Computed values

- SrRuNiSi2 [I-4m2], Cu substituting for Ni, 1 in 5: PBEsol average DOS within approximately ±0.4 eV of the Fermi level 0.480 states/eV per atom
- Ni$_3$Pd$_2$ [R-3m]: EAM (force field) modulus of rigidity (Hill average) 54.19 GPa, Young's modulus (Voigt–Reuss–Hill average) 145.2 GPa, elastic tensor component C$_{11}$ 236.5 GPa, elastic tensor component C$_{12}$ 113.6 GPa, elastic tensor component C$_{13}$ 98.48 GPa, elastic tensor component C$_{33}$ 262.7 GPa